| Compound | Symmetry | System | Functional | Result | experiment |
|---|---|---|---|---|---|
| CsKCa<sub>2</sub>Sb<sub>2</sub> | #99 | - | TPSS | E<sub>onset</sub> (α = 10 μm⁻¹) 2.118 eV; spectral reflectance at 589 nm 31.75 %; refractive index at 589 nm 3.520; extinction coefficient κ (λ = 589 nm) 0.448; refractive index at 193 nm 0.891; extinction coefficient κ (λ = 193 nm) 1.106 | - |
| SrMg<sub>3</sub>Ge<sub>8</sub>O<sub>20</sub> | #6 | - | DFT-HSE06 | E<sub>onset</sub> (α = 10 μm⁻¹) 5.957 eV; spectral reflectance at 589 nm 8.631 %; refractive index at 589 nm 1.832; extinction coefficient κ (λ = 589 nm) 0.000; refractive index at 193 nm 2.133; extinction coefficient κ (λ = 193 nm) 0.236 | - |
| LaYbH2O4 | Pm | -0.8% biaxial strain in the (100) plane | DFT-HSE06 | E<sub>onset</sub> (α = 10 μm⁻¹) 6.603 eV; spectral reflectance at 589 nm 8.564 %; refractive index at 589 nm 1.827; extinction coefficient κ (λ = 589 nm) 0.000; refractive index at 193 nm 2.247; extinction coefficient κ (λ = 193 nm) 0.085 | - |
| gold(III) chloride | #14 | applied [001]–[010] shear of +3% | GW (G₀W₀@r2SCAN) | E<sub>onset</sub> (α = 10 μm⁻¹) 3.509 eV; spectral reflectance at 589 nm 13.90 %; refractive index at 589 nm 2.189; extinction coefficient κ (λ = 589 nm) 0.000; refractive index at 193 nm 1.558; extinction coefficient κ (λ = 193 nm) 1.265 | - |
| Sc6TeO12 | R-3 | at 4 GPa | evGW@r2SCAN | E<sub>onset</sub> (α = 10 μm⁻¹) 7.659 eV; spectral reflectance at 589 nm 9.879 %; refractive index at 589 nm 1.917; extinction coefficient κ (λ = 589 nm) 0.000; refractive index at 193 nm 2.242; extinction coefficient κ (λ = 193 nm) 0.000 | - |
| molybdenum diselenide | #187 | at 1 GPa | HSE06+D3 | E<sub>onset</sub> (α = 10 μm⁻¹) 2.148 eV; spectral reflectance at 589 nm 37.88 %; refractive index at 589 nm 4.176; extinction coefficient κ (λ = 589 nm) 0.318; refractive index at 193 nm 2.195; extinction coefficient κ (λ = 193 nm) 2.316 | MoSe2 (P63/mmc) at ambient pressure: refractive index 4.22 |
| 8H-silicon carbide | - | - | DFT-PBEsol | E<sub>onset</sub> (α = 10 μm⁻¹) 4.470 eV; spectral reflectance at 589 nm 22.89 %; refractive index at 589 nm 2.835; extinction coefficient κ (λ = 589 nm) 0.000; refractive index at 193 nm 3.908; extinction coefficient κ (λ = 193 nm) 2.036 | SiC (6H, P63mc): refractive index 2.6894 (at 498 nm) |
| CsVBr<sub>6</sub> | #216 | - | DFT-r2SCAN | E<sub>onset</sub> (α = 10 μm⁻¹) 1.050 eV; refractive index at 193 nm 1.587; extinction coefficient κ (λ = 193 nm) 0.035 | - |
| BaPb<sub>2</sub>Te<sub>3</sub> | #164 | - | DFT (LDA) | E<sub>onset</sub> (α = 10 μm⁻¹) 1.763 eV; spectral reflectance at 589 nm 53.53 %; refractive index at 589 nm 5.878; extinction coefficient κ (λ = 589 nm) 1.812; refractive index at 193 nm 1.388; extinction coefficient κ (λ = 193 nm) 1.265 | - |
| BaGeAs<sub>2</sub>O<sub>8</sub> | #12 | (001) in-plane biaxial strain of +0.8% | DFT-r2SCAN | E<sub>onset</sub> (α = 10 μm⁻¹) 5.124 eV; spectral reflectance at 589 nm 8.633 %; refractive index at 589 nm 1.832; extinction coefficient κ (λ = 589 nm) 0.000; refractive index at 193 nm 2.126; extinction coefficient κ (λ = 193 nm) 0.465 | - |
| chalcopyrite-type CuPN<sub>2</sub> | - | (001) in-plane biaxial strain of -2.4% | DFT-HSE06 | E<sub>onset</sub> (α = 10 μm⁻¹) 4.827 eV; spectral reflectance at 589 nm 14.92 %; refractive index at 589 nm 2.259; extinction coefficient κ (λ = 589 nm) 0.000; refractive index at 193 nm 2.530; extinction coefficient κ (λ = 193 nm) 0.764 | - |
| AuS<sub>2</sub>TaO<sub>7</sub> | #63 | - | rev-vdW-DF2 | E<sub>onset</sub> (α = 10 μm⁻¹) 3.492 eV; spectral reflectance at 589 nm 16.15 %; refractive index at 589 nm 2.343; extinction coefficient κ (λ = 589 nm) 0.041; refractive index at 193 nm 1.764; extinction coefficient κ (λ = 193 nm) 1.004 | - |
| LaAlPAs | #8 | - | B1WC | E<sub>onset</sub> (α = 10 μm⁻¹) 2.105 eV; spectral reflectance at 589 nm 36.03 %; refractive index at 589 nm 3.944; extinction coefficient κ (λ = 589 nm) 0.466; refractive index at 193 nm 1.620; extinction coefficient κ (λ = 193 nm) 2.229 | - |
| Si<sub>3</sub>GeC<sub>6</sub> | #8 | +1.2% axial strain in the [100] direction | DFT-r2SCAN | E<sub>onset</sub> (α = 10 μm⁻¹) 3.793 eV; spectral reflectance at 589 nm 23.58 %; refractive index at 589 nm 2.887; extinction coefficient κ (λ = 589 nm) 0.023; refractive index at 193 nm 3.700; extinction coefficient κ (λ = 193 nm) 1.647 | - |
| Sr<sub>2</sub>Bi<sub>2</sub>O<sub>7</sub> | #12 | - | DFT-HSE06 | E<sub>onset</sub> (α = 10 μm⁻¹) 3.148 eV; spectral reflectance at 589 nm 11.54 %; refractive index at 589 nm 2.029; extinction coefficient κ (λ = 589 nm) 0.000; refractive index at 193 nm 1.877; extinction coefficient κ (λ = 193 nm) 0.544 | - |
| LiBSe<sub>2</sub> | #122 | -1.5% axial strain in the [001] direction | DFT-PBEsol | E<sub>onset</sub> (α = 10 μm⁻¹) 3.719 eV; spectral reflectance at 589 nm 23.05 %; refractive index at 589 nm 2.847; extinction coefficient κ (λ = 589 nm) 0.000; refractive index at 193 nm 2.247; extinction coefficient κ (λ = 193 nm) 2.316 | - |
| epsilon-molybdenum trioxide | - | - | MS-B86bl | E<sub>onset</sub> (α = 10 μm⁻¹) 3.262 eV; spectral reflectance at 589 nm 21.31 %; refractive index at 589 nm 2.715; extinction coefficient κ (λ = 589 nm) 0.000; refractive index at 193 nm 1.555; extinction coefficient κ (λ = 193 nm) 1.150 | MoO3 (Pnma): refractive index 2.3 |
| Mg<sub>2</sub>LaTaO<sub>6</sub> | #148 | - | DFT-PBEsol | E<sub>onset</sub> (α = 10 μm⁻¹) 4.441 eV; spectral reflectance at 589 nm 13.32 %; refractive index at 589 nm 2.150; extinction coefficient κ (λ = 589 nm) 0.000; refractive index at 193 nm 2.007; extinction coefficient κ (λ = 193 nm) 1.188 | - |
| 4H-zinc sulfide | #186 | (11-20) in-plane biaxial strain of +1% | DFT-r2SCAN | E<sub>onset</sub> (α = 10 μm⁻¹) 4.140 eV; spectral reflectance at 589 nm 18.22 %; refractive index at 589 nm 2.489; extinction coefficient κ (λ = 589 nm) 0.000; refractive index at 193 nm 2.948; extinction coefficient κ (λ = 193 nm) 1.948 | unstrained ZnS (β, F-43m): refractive index 2.4 |
| chalcostibite copper antimony disulfide | - | - | evGW@r2SCAN | E<sub>onset</sub> (α = 10 μm⁻¹) 2.025 eV; spectral reflectance at 589 nm 42.06 %; refractive index at 589 nm 4.594; extinction coefficient κ (λ = 589 nm) 0.648; refractive index at 193 nm 1.976; extinction coefficient κ (λ = 193 nm) 2.085 | - |
| Rb<sub>2</sub>AgYF<sub>6</sub> | #225 | - | DFT-r2SCAN | E<sub>onset</sub> (α = 10 μm⁻¹) 6.879 eV; spectral reflectance at 589 nm 4.040 %; refractive index at 589 nm 1.503; extinction coefficient κ (λ = 589 nm) 0.000; refractive index at 193 nm 1.661; extinction coefficient κ (λ = 193 nm) 0.041 | - |
| Sb<sub>2</sub>SO<sub>6</sub> | #68 | - | Hartree-Fock | E<sub>onset</sub> (α = 10 μm⁻¹) 10.35 eV; spectral reflectance at 589 nm 7.960 %; refractive index at 589 nm 1.786; extinction coefficient κ (λ = 589 nm) 0.000; refractive index at 193 nm 1.914; extinction coefficient κ (λ = 193 nm) 0.000 | - |
| Sn<sub>3</sub>GeTe<sub>4</sub> | #13 | +1.5% axial strain in the [001] direction | mBJ | E<sub>onset</sub> (α = 10 μm⁻¹) 0.884 eV; spectral reflectance at 589 nm 69.50 %; refractive index at 589 nm 3.560; extinction coefficient κ (λ = 589 nm) 5.088; refractive index at 193 nm 1.377; extinction coefficient κ (λ = 193 nm) 1.728 | - |
| RbNiO6I | P312 | at 3 GPa | DFT-HSE06 | E<sub>onset</sub> (α = 10 μm⁻¹) 3.377 eV; spectral reflectance at 589 nm 12.91 %; refractive index at 589 nm 2.121; extinction coefficient κ (λ = 589 nm) 0.000; refractive index at 193 nm 1.673; extinction coefficient κ (λ = 193 nm) 1.076 | - |